Simulation summary

crystal	space group	case	theory	remark	result	lab value
GaNiW$_6$	Pm-3, #200	-	BEEF-vdW	-	R(589 nm) 57.99 %; index of refraction n for 589 nm light 3.864; index of refraction n for 193 nm light 1.907; Im(ñ) at 193 nm 2.882	-
FeNbO$_6$Pb$_2$	Fm-3m, #225	-	DFT-r2SCAN	not the ground state	maximum spin magnetic moment on a single atom 4.137 Bohr magnetons	PbFe0.5Nb0.5O3 (alloy, rhombohedral perovskite, R3): ordered moment = 0.8 μB (polycrystal, for Fe, 77 K, neutron diffraction)
Na$_2$PtS$_2$	Immm, #71	uniaxially strained by +1.6% along [010]	WC	-	directional harmonic mean hole mass ⟨1/m$_h$*⟩⁻¹ 1.125 mₑ	-
Cs3OsO4	I4/mmm	-	PET-OMat-S (machine-learned potential)	-	lowest optical-branch frequency at the BZ center (negative for an imaginary mode) 36.90 1/cm	-
Sc2SbS	R-3m	-	MACE-MPA-0 (machine-learned potential)	without LO-TO splitting	highest Γ-point phonon frequency 255 1/cm	-
ordered Mg$_{0.5}$Zn$_{0.5}$ZrPt$_2$	R3m, #160	50% unlike-species pairs, R3m ordering	HSEsol	-	calculated band-gap energy 0.00 eV	-
CIn$_2$Zr$_2$	R-3m, #166	-	AM05	-	near-Fermi-level density of states (DOS, window half-width ≈ 0.2 eV) 0.465 states/eV per atom	-
As$_4$C$_5$	R3c, #161	-	r²SCAN+D4	-	mean atomic volume 22.7 Å^3/atom	-
ScIn5B2N8	P3m1	-	PET-OMat-S (machine-learned potential)	-	formation energy -0.03 eV atom⁻¹	-
AsLiMgO$_4$	I-4, #82	-	DFT-HSE06	-	calculated band-gap energy 5.92 eV	-
CaCdHP	P6$_3$mc, #186	-	DFT-PBEsol	-	mean atomic volume 18.4 Å^3/atom	-
FeLuSi	I4/mmm, #139	-	DFT-PBEsol	-	near-Fermi-level density of states (DOS, window half-width ≈ 0.2 eV) 0.581 states/eV per atom; degree of spin polarisation around E$_F$ -27.84 %; Hill shear modulus 68.32 GPa; E$_{Hill}$ 170.2 GPa; maximum spin magnetic moment on a single atom 0.297 Bohr magnetons; total-energy difference E − E_Pnma 12.12 meV/atom	-
ordered Cd$_{0.6}$Hg$_{0.4}$S$_{0.6}$Te$_{0.4}$	I-4m2, #119	uniaxially strained by +1.2% along [001]	DFT-HSE06	-	mean atomic volume 29.4 Å^3/atom	-
Fe$_4$Ga	I4/m, #87	-	N12	-	magnetic moment 1.70 Bohr magnetons per atom	-
Fe$_6$InSb	P4/mmm, #123	-	DFT-r2SCAN	-	magnetic moment 2.01 Bohr magnetons per atom	-
TiAl6	C2/m	-	EAM (force field)	-	mean atomic volume 16.9 Å^3/atom	-
AgO$_4$VZn	I-4, #82	-	DFT-HSE06	-	mean atomic volume 15.7 Å^3/atom	-
CuHfSn	P6$_3$/mmc, #194	-	r²SCAN+rVV10	-	near-Fermi-level density of states (DOS, window half-width ≈ 0.2 eV) 0.318 states/eV per atom	-
Y3SiC	Pm-3m	-	rSCAN	-	mean atomic volume 22.0 Å^3/atom	-
AlAs$_4$In$_5$P$_2$	P4mm, #99	uniaxially strained by -2% along [110]	DFT-r2SCAN	-	near-Fermi-level density of states (DOS, window half-width ≈ 0.4 eV) 0.406 states/eV per atom	-
Al$_2$NSn	P6$_3$/mmc, #194	-	DFT-HSE06	doubtful: it includes the strain energy of another functional's geometry	formation energy -0.13 eV atom⁻¹	-
spinel zinc gallium oxide	-	(001) biaxial strain, ε = +1%	DFT-HSE06	-	calculated lowest direct bandgap 4.474 eV; E$_{strained}$ − E$_{unstrained}$ 1.369 meV/atom; mean in-plane stress σ$_∥$ (positive = tensile) 2.273 GPa	-
IrAsTe	Pca21	-	DFT-PBEsol	without LO-TO splitting	highest Γ-point phonon frequency 258 1/cm	-
Ba$_3$C$_3$N$_3$Rh	P6$_3$/m, #176	uniaxially strained by +1.6% along [11-20]	PET-OMat-S (machine-learned potential)	-	mean atomic volume 22.5 Å^3/atom	-